Calculated properties

| crystal | space group | system | method | remark | ¹H HFC A_xx (principal value of smallest magnitude) [MHz] | middle principal ¹H HFC value by magnitude [MHz] | ¹H HFC A_zz (principal value of largest magnitude) [MHz] |
|---|---|---|---|---|---|---|---|
| 4H-SiC | P63mc | interstitial H next to interstitial O, 4H polytype, charge 0, spin 1/2, about C1 symmetry, nucleus: H with 1 C at 1.09 Å, part of the defect, 2.24 Å from the atom with the most spin | HSE06 hybrid DFT | this charge is never the stable one | -2.06 | 2.13 | -3.20 |
| monoclinic ZrO2 | P21/c | C on O's site next to interstitial H, charge 0, spin 1/2, on the O site with 3 Zr at a mean 2.09 Å, about C1 symmetry, nucleus: H with 1 C at 1.10 Å and 1 Zr at 2.25 Å, part of the defect, 1.1 Å from the atom with the most spin | HSE06 hybrid DFT | this charge is never the stable one | -6.70 | -34.7 | -68.5 |